Calculated properties

compound, method, "Ti–O distance in the transition state, breaking bond [Å]", magnitude of the imaginary frequency at the transition state in the rigid-slab approximation [1/cm], Bader charge on the adsorbate in the transition state (net) [e], ZPVE correction to the forward barrier height [eV]
reaction Ti(CH3CH(CH3)OH)(CH3CH(CH3)O)3(NH2)* → Ti(CH3CH(CH3)O)3(NH2)* + CH3CH(CH3)OH* on N/Ti-terminated TiN(100), rev-vdW-DF2, 3.39, 46, -0.62, -0.04